DFT results

Q: What does r²SCAN give for Ba2CuScO4 (P4/mmm)?
A: The strongest Raman line above 50 cm⁻¹ is 147 cm⁻¹, the scattering efficiency of the strongest Raman line above 50 cm⁻¹ is 81.3 10⁻⁹ per cm and steradian, the scattering efficiency of all the Raman lines above 50 cm⁻¹, longitudinal ones aside is 138.9 10⁻⁹ per cm and steradian, the share of the strongest Raman line in the area of all above 50 cm⁻¹, longitudinal ones aside is 59 % and the highest vibration at Γ, without the longitudinal shift is 683 cm⁻¹.